Calculated properties

At the r²SCAN level, hexagonal CaAuBi in P6$_{3}$mc (+3% equibiaxial strain in (0001), other strain components zero) shows a mean distance to the nearest neighbour of 3.039 Å, a shortest distance from Au to its first shell of neighbours of 2.992 Å and a longest distance from Au to its first shell of neighbours of 3.132 Å.
At the GGA-PBEsol level, SrCa3SiGe in Cm shows an energy relative to the Pm order of -0.006 meV/atom.